LDA predicts that Cu2InAlO4 (copper indium aluminum oxide) in C2/m, monoclinic has a wavenumber of the lowest-lying optical phonon at the Brillouin zone centre (negative if imaginary) of 107.2 cm⁻¹.

GGA-PBE gives ZnSiN2 in R3m, rhombohedral a wavenumber of the lowest-lying optical phonon at the Brillouin zone centre (negative if imaginary) of 165.5 cm⁻¹.

SevenNet-0+D3(BJ) (machine-learned potential) predicts that Zn2PI in R3m, rhombohedral has a wavenumber of the lowest-lying optical phonon at the Brillouin zone centre (negative if imaginary) of 34.97 cm⁻¹.

MACE-MPA-0 (machine-learned potential) gives KCuMnS2 in I-4m2 a wavenumber of the lowest-lying optical phonon at the Brillouin zone centre (negative if imaginary) of 40.59 cm⁻¹.

MACE-MPA-0 (machine-learned potential) gives In2PSb in P3m1, trigonal a wavenumber of the lowest-lying optical phonon at the Brillouin zone centre (negative if imaginary) of 45.98 cm⁻¹.

SevenNet-0 (machine-learned potential) predicts that HfTi4N5 (hafnium titanium nitride) in Immm, orthorhombic has a wavenumber of the lowest-lying optical phonon at the Brillouin zone centre (negative if imaginary) of 111.6 cm⁻¹.

MACE-MPA-0 (machine-learned potential) predicts that InGaAlAs3 (indium gallium aluminum arsenide) in Imm2, orthorhombic has a wavenumber of the lowest-lying optical phonon at the Brillouin zone centre (negative if imaginary) of 62.62 cm⁻¹.

PET-OMat-S (machine-learned potential) gives LiGaSSe in Pmn21, orthorhombic a wavenumber of the lowest-lying optical phonon at the Brillouin zone centre (negative if imaginary) of 34.68 cm⁻¹.

PET-OMat-S (machine-learned potential) gives CoMnP2 (cobalt manganese phosphide) in Pmn21, orthorhombic a wavenumber of the lowest-lying optical phonon at the Brillouin zone centre (negative if imaginary) of 163.8 cm⁻¹.

GGA-PBE gives Si3GeSn2 in P3m1 a wavenumber of the lowest-lying optical phonon at the Brillouin zone centre (negative if imaginary) of 49.55 cm⁻¹.

EAM (force field) predicts that FePdNi2 in I4/mmm has a wavenumber of the lowest-lying optical phonon at the Brillouin zone centre (negative if imaginary) of 147.2 cm⁻¹.

SevenNet-0 (machine-learned potential) gives Ni2O3 (nickel oxide) in R-3c, rhombohedral a wavenumber of the lowest-lying optical phonon at the Brillouin zone centre (negative if imaginary) of 125.1 cm⁻¹.

PET-OMat-S+D3(BJ) (machine-learned potential) predicts that Cd2Zn3S4Se in R3m, rhombohedral has a wavenumber of the lowest-lying optical phonon at the Brillouin zone centre (negative if imaginary) of 31.16 cm⁻¹.

SevenNet-0 (machine-learned potential) predicts that intermetallic IrCuAl4 in I422, tetragonal has a wavenumber of the lowest-lying optical phonon at the Brillouin zone centre (negative if imaginary) of 80.63 cm⁻¹.

PBE+D3(BJ) predicts that ScNbN2Br2 in Pmm2, orthorhombic has a wavenumber of the lowest-lying optical phonon at the Brillouin zone centre (negative if imaginary) of -87.25 cm⁻¹.

PET-OMat-S (machine-learned potential) gives intermetallic Ti2PdZn in P4mm, tetragonal a wavenumber of the lowest-lying optical phonon at the Brillouin zone centre (negative if imaginary) of 146.7 cm⁻¹.

MACE-MPA-0 (machine-learned potential) gives WIrO4 (tungsten iridium oxide) in Cmmm, orthorhombic (remark: doubtful: it relaxed to a cell whose proportions differ from the given one's by over 8%) a wavenumber of the lowest-lying optical phonon at the Brillouin zone centre (negative if imaginary) of 119.0 cm⁻¹.

GGA-PBEsol predicts that Pb2CGe in R3m, rhombohedral has a wavenumber of the lowest-lying optical phonon at the Brillouin zone centre (negative if imaginary) of 38.46 cm⁻¹.

GGA-PBE predicts that intermetallic NaYAgIn in P4mm, tetragonal has a wavenumber of the lowest-lying optical phonon at the Brillouin zone centre (negative if imaginary) of 74.92 cm⁻¹.

MACE-MPA-0 (machine-learned potential) gives Y2ScNbO7 (yttrium scandium niobium oxide) in Cm, monoclinic a wavenumber of the lowest-lying optical phonon at the Brillouin zone centre (negative if imaginary) of 90.19 cm⁻¹.

PET-OMat-S (machine-learned potential) gives InGaSb2 (indium gallium antimonide) in Cm, monoclinic a wavenumber of the lowest-lying optical phonon at the Brillouin zone centre (negative if imaginary) of 34.50 cm⁻¹.

PET-OMAD-S+D3(BJ) (machine-learned potential) predicts that InGaS2 (indium gallium sulfide) in R3m, rhombohedral has a wavenumber of the lowest-lying optical phonon at the Brillouin zone centre (negative if imaginary) of 44.89 cm⁻¹.

GGA-PBEsol predicts that RuIrSi2 (ruthenium iridium silicide) in P4/mmm, tetragonal has a wavenumber of the lowest-lying optical phonon at the Brillouin zone centre (negative if imaginary) of 99.74 cm⁻¹.

GGA-PBEsol gives intermetallic PbSn4 in I-4m2, tetragonal a wavenumber of the lowest-lying optical phonon at the Brillouin zone centre (negative if imaginary) of 23.94 cm⁻¹.